Formula	Space group	Case	Functional	Result
NbWHf2O8	Immm	on the lattice of NbWTi2O8	r2SCAN	DOS within ~0.4 eV of EF 0.408 states/eV per atom
tin platinum telluride (Sn4PtTe10)	P-3m1	pressurized to 4 GPa	rev-vdW-DF2	DOS within ~0.4 eV of EF 0.513 states/eV per atom
GeSi6C6Sn	R3m	+2% uniaxial strain along [11-20], other dimensions held	GFN1-xTB (tight binding)	DOS within ~0.4 eV of EF 0.078 states/eV per atom
tungsten niobium chromium nitride (W2NbCrN4)	P3m1	+2% equibiaxial strain in (0001)	r²SCAN+SOC	DOS within ~0.4 eV of EF 0.502 states/eV per atom
vanadium rhenium sulfide (VReS4)	P-3m1	-	LDA	DOS within ~0.4 eV of EF 0.764 states/eV per atom; maximum site-projected spin moment 0.000 μ_B
Cu6STe5	Pmm2	-	r2SCAN	DOS within ~0.4 eV of EF 0.466 states/eV per atom
ordered GeSTe0.5Se0.5	P3m1	-	optB88-vdW	DOS within ~0.4 eV of EF 0.430 states/eV per atom
nickel germanide (NiGe2)	Cmce	+2% equibiaxial strain in (001)	SCAN	DOS within ~0.4 eV of EF 0.372 states/eV per atom
lutetium barium copper oxide (LuBa2Cu3O6)	P4/mmm	+2% equibiaxial strain in (110)	r2SCAN	DOS within ~0.4 eV of EF 0.408 states/eV per atom; strain energy 6.896 meV/atom; half-trace of the in-plane stress tensor (compression negative) 3.554 GPa
barium molybdenum sulfide (BaMo6S8)	R-3	-0.5% equibiaxial strain in (0001)	r2SCAN	DOS within ~0.4 eV of EF 0.463 states/eV per atom; strain energy 0.354 meV/atom; half-trace of the in-plane stress tensor (compression negative) -0.606 GPa
TaNbCo4	R-3m	+3% biaxial strain in the (0001) plane	AM05	DOS within ~0.4 eV of EF 1.532 states/eV per atom; degree of spin polarisation around EF -9.73 %; maximum site-projected spin moment 0.517 μ_B
Ni2CuSn	P3m1	-4.5% biaxial strain in the (0001) plane	LDA	DOS within ~0.4 eV of EF 0.562 states/eV per atom
ordered SnS0.5Se0.5Te	C2/m	-	PBE	DOS within ~0.4 eV of EF 0.316 states/eV per atom
C14 Os2Y	-	-	LDA	DOS within ~0.4 eV of EF 0.913 states/eV per atom
Ni3GeSi2	P21/m	+2% equibiaxial strain in (001)	LDA	DOS within ~0.4 eV of EF 0.309 states/eV per atom
lithium gold copper germanide (Li4Au3Cu3Ge2)	Cm	+3.6% (010) biaxial strain, out-of-plane dimension fixed	PBE	DOS within ~0.4 eV of EF 0.318 states/eV per atom; half-trace of the in-plane stress tensor (compression negative) 4.620 GPa
tantalum molybdenum nitride (TaMo5N6)	C2/m	+3% equibiaxial strain in (001)	LDA	DOS within ~0.4 eV of EF 0.427 states/eV per atom; strain energy 36.84 meV/atom; half-trace of the in-plane stress tensor (compression negative) 19.54 GPa
B6N3AsP2	Cm	+1% equibiaxial strain in (001)	PBEsol	DOS within ~0.4 eV of EF 0.039 states/eV per atom; strain energy 3.324 meV/atom; half-trace of the in-plane stress tensor (compression negative) 5.864 GPa
yttrium antimonide (Y5Sb3)	P63/mcm	-1% [1-100] uniaxial strain	LDA	DOS within ~0.4 eV of EF 0.765 states/eV per atom
Pb3C2Ge	P3m1	-	r2SCAN	DOS within ~0.4 eV of EF 0.206 states/eV per atom
MoMn3O8	P2/m	-	LDA	DOS within ~0.4 eV of EF 0.363 states/eV per atom; degree of spin polarisation around EF -1.31 %; maximum site-projected spin moment 2.800 μ_B
lutetium lanthanum scandium silicide (LuLa4Sc3Si4)	C2/m	+0.5% [001] uniaxial strain	WC	DOS within ~0.4 eV of EF 1.096 states/eV per atom
MoGeSi	Pnma	-	PBE	DOS within ~0.4 eV of EF 0.120 states/eV per atom
niobium molybdenum sulfide (NbMo3S8)	Pmm2	-1.2% equibiaxial strain in (010)	PBE+D3(BJ)	DOS within ~0.4 eV of EF 0.246 states/eV per atom; strain energy 4.603 meV/atom; half-trace of the in-plane stress tensor (compression negative) -3.365 GPa